Calculated properties

Compound, Symmetry, Functional, Result
Ho₄RuBr₅, No. 134, r²SCAN+rVV10, shortest Ho–Ru distance 2.64 Å; shortest Ho–Br distance 2.87 Å
NbVW4Mo2, P-4m2, r2SCAN, interband part of Im ε(ω) at a photon energy of 0.5 eV 30; interband part of Im ε(ω) at a photon energy of 0.75 eV 29; interband part of Im ε(ω) at a photon energy of 1 eV 34; interband part of Im ε(ω) at a photon energy of 1.25 eV 34; interband part of Im ε(ω) at a photon energy of 1.5 eV 32; interband part of Im ε(ω) at a photon energy of 2 eV 24
m = 7 monophosphate tungsten bronze W₇O₁₇(PO₄)₂, -, r²SCAN+U, volume 13.7 Å^3/atom
LaY4P5, Immm, r2SCAN, elastic tensor component C11 161 GPa; elastic tensor component C12 31.0 GPa; elastic tensor component C13 66.0 GPa; elastic tensor component C22 195 GPa; elastic tensor component C23 31.8 GPa; elastic tensor component C33 162 GPa